r2SCAN predicts that an O atom (bonded to 4 In; 3.77 Å from the defect) at an O vacancy (charge 0; the missing O was bonded to 3 In and 1 Ga; nearest metals In at 2.0 Å, In at 2.1 Å, In at 2.1 Å, Ga at 2.3 Å and Ga at 4.0 Å) in amorphous ternary oxide containing indium and gallium in a mole ratio of 2 to 1 (remark: such values missed their lab check; a learned potential made the glass; it may ionize in a larger cell) has a ¹⁷O QCC (C_Q) of -1.93 MHz and a quadrupolar asymmetry of 0.80.

LAK on r2SCAN geometries gives an O atom (bonded to 2 Ga; 3.34 Å from the defect) at interstitial H (charge +1; as a hydroxyl; nearest metals Ga at 2.5 Å, In at 2.7 Å, In at 2.9 Å, Zn at 3.1 Å and Ga at 3.1 Å) in a-In–Ga–Zn–O with cation ratio In:Ga:Zn = 2:3:1 (remark: such values missed their lab check; a learned potential made the glass) a ¹⁷O QCC (C_Q) of -5.04 MHz.

LAK on r2SCAN geometries gives an O atom (bonded to 3 Ga; 3.19 Å from the defect) at an O vacancy holding one H (charge +1; as H on metal; the missing O was bonded to 3 Ga; nearest metals Ga at 1.7 Å, Ga at 1.9 Å, Ga at 2.3 Å, Ga at 3.0 Å and Ga at 3.7 Å) in amorphous Ga2O3 (remark: such values missed their lab check; a learned potential made the glass) a ¹⁷O QCC (C_Q) of 4.55 MHz.

LAK on r2SCAN geometries gives an O atom (bonded to 1 In and 2 Ga; 3.72 Å from the defect) at interstitial H (charge -1; as a hydroxyl; nearest metals Ga at 2.4 Å, Ga at 2.6 Å, Ga at 2.6 Å, In at 2.7 Å and In at 3.4 Å) in amorphous ternary oxide containing indium and gallium in a mole ratio of 1 to 1 (remark: such values missed their lab check; a learned potential made the glass; metals trap two of the electrons, and in HSE06 such forms are almost never as stable as charge +1) a ¹⁷O QCC (C_Q) of 4.94 MHz.

HSE06 on r2SCAN geometries gives an O atom (bonded to 3 In and 1 Zn; 3.48 Å from the defect) at an O vacancy (charge 0; the missing O was bonded to 3 In; nearest metals In at 1.6 Å, In at 2.0 Å, In at 2.4 Å, Zn at 3.1 Å and In at 3.5 Å) in amorphous In-Zn oxide (In:Zn = 2:1) (remark: such values missed their lab check; a learned potential made the glass) a ¹⁷O QCC (C_Q) of 3.01 MHz.

LAK on r2SCAN geometries predicts that an O atom (bonded to 4 Zn; to 3 Zn without the defect; 2.83 Å from the defect) at two interstitial H from a split H2 (charge 0; as one H on metal and a hydroxyl; the metals nearest to either H are Zn at 1.6 Å, Zn at 2.3 Å, Zn at 2.4 Å, Zn at 2.4 Å and Zn at 2.6 Å) in amorphous ternary oxide containing indium and zinc in a mole ratio of 1 to 3 (remark: such values missed their lab check; a learned potential made the glass) has a ¹⁷O QCC (C_Q) of 2.84 MHz.

LAK on r2SCAN geometries predicts that an O atom (bonded to 1 In, 1 Ga and 1 Zn; 3.88 Å from the defect) at interstitial H (charge +1; as a hydroxyl; nearest metals Zn at 2.6 Å, In at 2.6 Å, In at 2.7 Å, In at 2.7 Å and In at 2.8 Å) in a-In–Ga–Zn–O with cation ratio In:Ga:Zn = 5:1:3 (remark: such values missed their lab check; a learned potential made the glass) has a ¹⁷O QCC (C_Q) of 4.09 MHz.

r2SCAN predicts that an O atom (bonded to 3 Ga; 3.31 Å from the defect) at an O vacancy holding two H (charge +2; as one H on metal and a hydroxyl; the missing O was bonded to 2 In and 1 Ga; nearest metals Ga at 1.9 Å, In at 2.3 Å, In at 2.4 Å, In at 3.4 Å and Ga at 3.5 Å) in amorphous ternary oxide containing indium and gallium in a mole ratio of 1 to 2 (remark: such values missed their lab check; a learned potential made the glass; includes a lasting rearrangement of the glass) has a ¹⁷O QCC (C_Q) of 6.45 MHz and a quadrupolar asymmetry of 0.26.

HSE06 on r2SCAN geometries gives an O atom (bonded to 1 In, 1 Ga and 1 Zn at 1.80 to 2.09 Å) in a-In–Ga–Zn–O with cation ratio In:Ga:Zn = 1:1:4 (sample 5, generated by quenching, no defect introduced) (remark: such values missed their lab check; a learned potential made the glass) a ¹⁷O QCC (C_Q) of 3.74 MHz.

HSE06 on r2SCAN geometries predicts that an O atom (bonded to 1 In and 2 Ga at 1.86 to 2.27 Å) in a-In–Ga–Zn–O with cation ratio In:Ga:Zn = 3:2:1 (sample 8, generated by quenching, no defect introduced) (remark: such values missed their lab check; a learned potential made the glass) has a ¹⁷O QCC (C_Q) of 5.58 MHz.

r2SCAN gives an O atom (bonded to 1 In, 2 Ga and 1 Zn at 1.91 to 2.44 Å) in amorphous In-Ga-Zn oxide (In:Ga:Zn = 1:2:1) (defect-free, quenched sample 6) (remark: such values missed their lab check; a learned potential made the glass) a ¹⁷O QCC (C_Q) of -3.69 MHz and a quadrupolar asymmetry of 0.73.

LAK on r2SCAN geometries gives an O atom (bonded to 1 In, 1 Ga and 1 Zn; 3.23 Å from the defect) at an O vacancy holding one H (charge +1; as H on metal; the missing O was bonded to 2 In and 1 Ga; nearest metals Ga at 1.7 Å, In at 2.2 Å, In at 2.3 Å, Ga at 3.0 Å and Zn at 3.1 Å) in low-density amorphous InGaZnO4 (4.75 g/cm³) (remark: such values missed their lab check; a learned potential made the glass) a ¹⁷O QCC (C_Q) of 3.48 MHz.